| formula | space group | case | method | remark | result |
|---|---|---|---|---|---|
| cubic Li3Bi | Fm-3m | Te substituting for Bi, 1 in 8 | AM05 | doubtful: the moment doesn't fit the electron count, so bands are partly filled on this k-mesh | total magnetization of the cell 0.744 μ_B; largest local spin magnetic moment μ_spin 0.017 μ_B |
| MoWO6 | P4mm | neutral Mo vacancy, 32-atom cell | PBEsol | doubtful: the moment doesn't fit the electron count, so bands are partly filled on this k-mesh | total magnetization of the cell 0.847 μ_B; largest local spin magnetic moment μ_spin 0.128 μ_B |
| LaLuSi2O7 | C2 | Si-site Al (Al_Si), 16.7% Al | PBEsol | doubtful: the moment doesn't fit the electron count, so bands are partly filled on this k-mesh | total magnetization of the cell 0.817 μ_B; largest local spin magnetic moment μ_spin 0.124 μ_B |
| pyrite platinum diphosphide | - | neutral P vacancy (V_P), 24-atom cell | PBEsol | doubtful | total magnetization of the cell 0.284 μ_B; largest local spin magnetic moment μ_spin 0.048 μ_B |
| Ag3ClBr2 | P-3m1 | Ag-site Hg (Hg_Ag) (next to 3 Br and 3 Cl), 1 in 12 | r²SCAN | doubtful | total magnetization of the cell 0.111 μ_B; largest local spin magnetic moment μ_spin 0.037 μ_B |
| Na4Cl3Br | Immm | Cl-site Se (Se_Cl) (site 1 of 2), under -0.75% of biaxial strain in the (100) plane, 8.33% Se | PBEsol | doubtful | total magnetization of the cell 1 μ_B; largest local spin magnetic moment μ_spin 0.761 μ_B |
| Ga4Se3S | P3m1 | Hg substituting for Ga (site 2 of 4), 1 in 16 | PBE+D3(BJ) | doubtful: the moment doesn't fit the electron count, so bands are partly filled on this k-mesh | total magnetization of the cell 0.554 μ_B; largest local spin magnetic moment μ_spin 0.028 μ_B |
| CsCaCl3 (caesium calcium chloride) | Cmmm | Ca-site Bi (Bi_Ca), under -1.5% of biaxial strain in the (110) plane (on the ordered crystal's own axes), 1 in 6 | r²SCAN | - | total magnetization of the cell 1 μ_B; largest local spin magnetic moment μ_spin 0.290 μ_B |
| elemental silicon clathrate VIII | - | substitutional P atom (P_Si) (site 2 of 4), 4.35% P | HSE06 | doubtful | total magnetization of the cell 0.000 μ_B; largest local spin magnetic moment μ_spin 0.000 μ_B |
| YbMg2Bi2 | P-3m1 | neutral Mg vacancy (V_Mg), under -1.2% of biaxial strain in the (0001) plane, 30-atom cell | r2SCAN+rVV10 | doubtful; 4f moments left out | total magnetization of the cell 0.334 μ_B; largest local spin magnetic moment μ_spin 0.069 μ_B |
| InGaAsSb | P3m1 | neutral antisite Sb on the Ga sublattice (Sb_Ga), 36-atom cell | PBEsol | doubtful | total magnetization of the cell 0.407 μ_B; largest local spin magnetic moment μ_spin 0.029 μ_B |
| Sn3GeO8 | Cmmm | neutral Sn vacancy (site 2 of 2), 24-atom cell | PBEsol | - | total magnetization of the cell 3.999 μ_B; largest local spin magnetic moment μ_spin 0.467 μ_B |
| Li2NbBiO6 | R3 | Mo substituting for Nb, 1 in 4 | WC | doubtful | total magnetization of the cell 0.454 μ_B; largest local spin magnetic moment μ_spin 0.032 μ_B |
| WMo3S8 | Pmm2 | neutral Mo vacancy (V_Mo) (site 3 of 3), 24-atom cell | PBE+D3(BJ) | doubtful: the moment doesn't fit the electron count, so bands are partly filled on this k-mesh | total magnetization of the cell 1.814 μ_B; largest local spin magnetic moment μ_spin 0.191 μ_B |
| SiO2 | C2 | Ga substituting for Si (site 2 of 3), 1 in 8 | PBEsol | - | total magnetization of the cell 1 μ_B; largest local spin magnetic moment μ_spin 0.157 μ_B |
| CuNiS2 | P3m1 | Ni-site Mn (Mn_Ni) (site 3 of 3), 1 in 9 | PBE | doubtful | total magnetization of the cell 1.692 μ_B |